DFT results

orthorhombic AsO₂Rb (Pbcm)
functional: r2SCAN
elastic constant (C11): 27.2 GPa
elastic constant (C12): 6.9 GPa
elastic constant (C13): 1.4 GPa
elastic constant (C22): 43.5 GPa
elastic constant (C23): 16.7 GPa
elastic constant (C33): 100 GPa

triclinic Mn₃O₁₆Sb₂Ti₃ (P1)
functional: r²SCAN+U
hole mass (at 9° from the normal to the bc plane): 2.5 m_e
hole mass (at 28° from b): 5.2 m_e
hole mass (at 7° from [01−1]): 9.2 m_e

rhombohedral NaO₁₂P₃Sn₄ (R3c)
functional: r²SCAN shifted to the HSE06 gap
onset of direct absorption at 1 per μm: 4.85 eV
calculated onset above band gap: 0.01 eV
onset of direct absorption at 10 per μm: 4.95 eV
direct absorption at 589 nm: 0.00 per μm
efficiency of an ideal solar cell 0.5 μm thick by direct absorption: 0.0 %

CuNiSbSe3 (P212121)
functional: r²SCAN shifted to the HSE06 gap
refractive index at long wavelengths: 4.11
electronic permittivity: 16.9
refractive index at 589 nm: 4.46
birefringence at long wavelengths: 0.414
birefringence at 589 nm: 0.837
onset of direct absorption at 1 per μm: 1.33 eV